DD-r²SCANH gives the Cd_In defect in YSc2InN4 (Cmmm, #65) (1 of 6 replaced) (remark: doubtful) a total magnetic moment per cell of 0.500 Bohr magnetons and a largest single-site spin moment (m_max) of 0.088 Bohr magnetons.
r²SCAN gives the (110) face of YAlC (Cmcm, #63) (slab thickness = 9.7 Å) an electron work function of 3.17 eV.
LDA gives RuPdSi4 (R-3m) (remark: doubtful: it includes the strain energy of another functional's geometry) a formation energy of -0.35 eV per atom.
r²SCAN+rVV10 predicts that a free-standing 2D crystal of Sn2ZrF8 (C2/m, #12) (thickness of 2 layers) (remark: doubtful) has a hole effective mass (harmonic mean over directions) of 2.053 m_e.
PBEsol predicts that B substituting for C in LiCoC4O4 (P-43m) (25% B) has a total magnetic moment per cell of 0.969 Bohr magnetons and a largest single-site spin moment (m_max) of 0.399 Bohr magnetons.
SCAN+rVV10 predicts that the neutral Ge_Ti defect in half-Heusler TiPdGe (24-atom cell, chemical potentials of the pure elements) (remark: doubtful: it includes the strain energy of another functional's geometry) has a formation energy E_f of 2.46 eV.
rMS-RPBEl predicts that the neutral v_Bi defect in BiGaO3 (Cm, #8) (30-atom cell, chemical potentials of the pure elements) (remark: doubtful: it includes the strain energy of another functional's geometry) has a formation energy E_f of 5.28 eV.
r²SCAN predicts that the Mg_Zn defect in BaSrPd2Zn2 (P-3m1, #164) (1 of 8 replaced) has a density of states within about 0.4 eV of the Fermi energy of 0.406 states/eV per atom.
B3PW91 predicts that SiCO4 (P1) has a calculated bandgap of 8.80 eV.
r²SCAN gives the Sb_Te defect in a sheet of Mo2SSe2Te (with 25% antimony) (remark: doubtful) an ionisation energy of 5.49 eV.
v2-sregTM predicts that the (11-20) face of Sn2AsTe (R-3m, #166) (slab thickness = 8.4 Å) has an electron work function of 4.70 eV.
r²SCAN gives the O_P defect (site 3 of 4) in In5Ga2P4As3 (Cm, #8) (1 of 12 replaced) a cell length a of 7.144 Å, a b-axis length of 4.125 Å, a unit-cell parameter c of 23.76 Å, an average distance from the dopant site to its 4 nearest neighbors of 2.292 Å and a relative change in mean atomic volume of -1.697 %.
PBEsol gives NiCuF6 (R-3, #148) a lowest optical phonon frequency at Γ (imaginary shown as negative) of 133.9 cm-1.
r²SCAN gives the (110) face of Ba2LaAu (P4mm, #99) (slab thickness = 8.3 Å) an E_surf of 0.45 J m⁻².
HSE06 gives the (001) face of potassium uranate (I4/mmm, #139) (slab thickness = 6.6 Å) an average nearest-neighbour interatomic distance of 2.260 Å, a separation of the film's two opposite outermost atomic planes of 3.873 Å and a minimum atomic pair distance r_min of 1.885 Å.
HSE06 gives the neutral Cu_Ge defect in CuGeF6 (P-1, #2) (32-atom cell, chemical potentials of the pure elements) (remark: doubtful: it includes the strain energy of another functional's geometry) a formation energy E_f of 7.51 eV.